the Mo(OH)3Cl···H2O precursor complex on the gas-phase protolysis pathway to Mo(OH)4 + HCl (triplet) was studied in ωB97X-D3(BJ), where its d(H–Cl) for the bond formed by the reaction equals 2.86 Å and its Mayer bond index of the H-Cl bond that the reaction creates equals 0.00.

Within optB88-vdW//rev-vdW-DF2, SiH4* → SiH3* + H* on NiSi(111), Ni/Si termination, 1.9 OCH(CH3)CH2NMe2 per nm² precoverage (1.54 nm² cell, dmap: 1-dimethylamino-2-propoxide) (remark: the same calculation in rev-vdW-DF2 missed its lab check on clean surfaces' barriers; the layer has a lower arrangement that the search missed) is found to have an energy of the activated complex relative to the reactant in the gas phase of 0.00 eV.

An O atom (bonded to 3 Ga at 1.79 to 2.19 Å) in a-Ga2O3 (defect-free, quenched sample 7) was studied in HSE06 on r2SCAN geometries (remark: such values missed their lab check; a learned potential made the glass; the sign means little, as η is near 1), where its ¹⁷O quadrupolar coupling constant C_Q equals 4.45 MHz.

Ta_{Ga} in zinc-blende GaP (in its lowest form at each charge) was studied in hybrid DFT (HSE06) (remark: the spin is unsure; not checked against measurements), where its trace of the relaxation volume tensor for q = -1, EF at the VBM equals 5.8 Å³, its relaxation volume of the defect with charge -1, electron chemical potential at the CBM equals 9.0 Å³, its min. slope of formation energy vs. (001) biaxial tensile strain across orientational variants of the defect, q = -1, EF = VBM equals -52 meV/%, its max. slope of formation energy vs. (001) biaxial tensile strain across orientational variants of the defect, q = -1, EF = VBM equals -6 meV/%, its dE_f/dε for uniaxial stress ∥ [110] (ε > 0 in tension, q = -1, EF = E_VBM, min. over orientations) equals -25 meV/% and its maximum strain derivative of the defect formation energy over orientations, uniaxial tension along [110], charge state -1, Fermi level at the VBM equals -3 meV/%.

Within rev-vdW-DF2, Ir(C2H4)2(acac) adsorbed on Ir(211) precovered with 1.6 acac per nm² (1.82 nm² cell, acac: acetylacetonate) (remark: the layer has a lower arrangement that the search missed; the search may have missed a lower arrangement of the layer) is found to have a q_Bader(ads) of 0.14 e, a change in work function due to adsorption of -0.29 eV and a maximum harmonic vibrational wavenumber of the adsorbate of 3161 cm-1.

A Ga atom (bonded to 5 O; 3.54 Å from the defect) at an O vacancy (charge +2; the missing O was bonded to 3 Ga; nearest metals Ga at 1.9 Å, Ga at 2.2 Å, Ga at 2.3 Å, Ga at 3.0 Å and Ga at 3.5 Å) in amorphous Ga-Zn oxide (Ga:Zn = 5:1) was studied in HSE06 on r2SCAN geometries (remark: such values missed their lab check; a learned potential made the glass), where its ⁷¹Ga quadrupole coupling constant (C_Q) equals -14.8 MHz.

Cd on Si's site in NbSi2 [P6222] (rich limits set by the pure elements or spontaneous vacancies, ignoring other compounds) was studied in PBEsol on r2SCAN geometries (remark: not checked against measurements), where its dissolution energy of Cd from bulk Cd (Nb-rich) equals 1.27 eV and its dissolution energy of Cd from bulk Cd (Si-rich) equals 2.26 eV.

the m-ZrO2(-111)-supported Mo_6 cluster (bare support) (lowest form found, unreacted with the surface) was studied in rev-vdW-DF2 (remark: the same calculation in r2SCAN+rVV10 missed its lab check), where its excess energy per atom relative to the bulk metal equals 2.15 eV, its mean adsorption energy per atom relative to free atoms (positive = exothermic) equals 4.60 eV, its fragmentation energy, N → 4 + 2 atoms, both fragments adsorbed equals 3.14 eV and its fragmentation energy, N → 3 + 3 atoms, both fragments adsorbed equals 3.66 eV.

Within r2SCAN on HSE06 geometries, C on Si's site next to N on C's site in 3C-SiC [F-43m] (3C polytype, charge 0, spin 1/2, about C3v symmetry, nucleus: C with 1 C at 1.56 Å and 3 Si at 1.91 to 1.94 Å, 1.56 Å from the atom with the most spin, mean of 3 alike) is found to have a net unpaired spin inside the atomic Voronoi polyhedron of 0.004 electrons.

Within B3LYP-D4/C-PCM, the intermediate in the aqueous cleavage of the Ge-O bond of Ge(GeH3)3-OGeH3 (a cluster model of germanium's native oxide) by HCl (3 further explicit waters, etchant at 1 mol/L, its parts already together, associative path; at this point: adduct) is found to have an internuclear distance of the scissile Ge–O bond to the leaving group of 2.240 Å, a new Ge–Cl bond length of 2.555 Å and an angle between the newly formed bond and the leaving-group bond of 177 degrees.

A free-standing 1.19 nm thick (111) film of Au [Fm-3m] (5 atomic layers, with 6.8 H atoms/nm² adsorbed in an ordered layer on the top face) was studied in DFT (r2SCAN) (remark: the adsorbed layer is unstable against desorbing as molecules), where its DOS at EF per conductor atom equals 0.287 states/(eV atom).

Within LC-ωPBE-D3(BJ)/SMD//B3LYP-D4, the hydrolysis of the Ge-H bond of GeH2(GeH3)-H (a cluster model of germanium) by water assisted by NH3 in aqueous solution (3 further explicit waters, etchant at 1 mol/L, direct path with no adduct) (remark: this method missed its lab check) is found to have a ΔGRC relative to isolated reactants (T = 25 °C) of 27.1 kJ/mol, a Gibbs free energy of activation for Ge–O bond formation, Ge–H bond cleavage and H transfer at 25 °C relative to the separated reactants of 147.4 kJ/mol and a ΔG of the product complex vs. separated reactants (25 °C) of 32.3 kJ/mol.